Calculated properties

Ba3Tm4O9 in #155
functional: HSE06 hybrid DFT
remark: 4f levels left out
theoretical lowest direct bandgap: 4.79 eV

VNi12Sb3 in #123
functional: r2SCAN meta-GGA
heat of formation: -0.11 eV atom⁻¹

Na4IrO5 in #2
functional: r2SCAN meta-GGA
theoretical band-gap energy: 1.00 eV

MgTiZn in #129
functional: r2SCAN meta-GGA
shear elastic modulus: 41.8 GPa
elastic modulus (E): 103 GPa
ν: 0.23
calculated density: 4.30 g/cm3
bulk modulus: 63.4 GPa
universal anisotropy: 1.7

LaZn2Ga in #194
functional: r2SCAN meta-GGA
average QTAIM charge of La: 1.40 e
average QTAIM charge of Zn: -0.41 e
average QTAIM charge of Ga: -0.58 e

Ca2ScInO in #123
functional: HSE06 hybrid DFT
theoretical band-gap energy: 0.00 eV

strontium chromite in #11
functional: r²SCAN+U
heat of formation: -2.63 eV atom⁻¹

C32H36Br2N4 in #2
functional: r²SCAN+rVV10
m*h (16° off [1−10]): 2.7 m_0
m*h (21° off [110]): 3.1 m_0

Ca8P5Se in #82
functional: r2SCAN meta-GGA
Fermi-level DOS projected onto Ca 3d orbitals (per eV per Ca atom): 0.17
Fermi-level DOS projected onto P 3p orbitals (per eV per P atom): 1.01
Fermi-level DOS projected onto Se 4p orbitals (per eV per Se atom): 0.12

C4H9Li2MoNO9 in #12
functional: r²SCAN+U+rVV10
average QTAIM charge of Li: 0.91 e
average QTAIM charge of Mo: 2.76 e
average QTAIM charge of C: 1.02 e
average QTAIM charge of O: -1.20 e
average QTAIM charge of N: -1.16 e
average QTAIM charge of H: 0.37 e

SrNiPdGe2 in #119
functional: r2SCAN meta-GGA
imaginary dielectric function ε2 (interband only) at 3 eV: 12
imaginary dielectric function ε2 (interband only) at 5 eV: 6.2

LaCrO4(OH) in #14
functional: r²SCAN+SOC
VB spin splitting: 0.00 meV
linear spin-splitting coefficient for holes: 0.00 eV Å
conduction-band spin splitting Δc: 0.00 meV
conduction-band spin-splitting coefficient α: 0.00 eV Å

Mg2AgZn2 in #15
functional: r2SCAN meta-GGA
principal component of the electric field gradient at the zinc site: 4.70 ×10²¹ V/m²
Zn-site field-gradient asymmetry parameter: 0.15
absolute value of eQV_zz/h at the zinc nucleus: 13.9 MHz
highest ν_NQR(Zn): 4.14 MHz

K4CeHo3O8 in #166
functional: HSE06 hybrid DFT
remark: 4f moments left out
magnitude of the largest Ce magnetic moment within atomic spheres: 0.92 μB

K4BaV6O18 in #161
functional: r2SCAN meta-GGA
shear elastic modulus: 15.2 GPa
elastic modulus (E): 38.7 GPa
ν: 0.27
calculated density: 2.95 g/cm3
bulk modulus: 28.0 GPa
universal anisotropy: 0.15

Sr2RhIr3 in #166
functional: r2SCAN meta-GGA
theoretical Eg (with SOC): 0.00 eV